1. PtCu2Zn [P4/mmm], (111) surface, ending in PtCu2Zn over PtCu2Zn: DFT-r2SCAN tensile surface stress averaged over directions 2.4 N/m
2. CsCu2Sc3Te6 [C2/m], (010) facet, CsCu2Sc3Te6 termination above CsCu2Sc3Te6: r2SCAN+rVV10 tensile surface stress averaged over directions 0.1 N/m
3. Zr5Pb3S [P63/mcm], (0001) surface, ending in half a plane of Zr2S over Zr3Pb3: DFT-r2SCAN tensile surface stress averaged over directions 1.2 N/m
4. PuPd [Pnma], (001) facet, PuPd termination above PuPd: DFT-r2SCAN tensile surface stress averaged over directions 0.7 N/m